First-principles data

PBEsol+DMFT predicts that brannerite-type zinc metavanadate (+3% biaxial strain in the (010) plane) has a maximum PM-phase persistent d-shell moment of 0.040 μB and a max. d-shell μ_inst of 1.468 μB.
PBEsol gives MgHg3S4 (space group R3m) (+2% uniaxial strain along [1-100]) a calculated band gap of 0.0 eV.
PBEsol gives AgCuSe2 (space group P21/c) a volume per atom of 19 Å³/atom.
WC predicts that Fe2NiZnC (space group P4/mmm) has a near-Fermi-level density of states (DOS, window half-width ≈ 0.2 eV) of 0.789 states/eV per atom, a spin polarization ratio near the Fermi energy of -24.49 % and a largest on-site spin moment of 1.528 μB.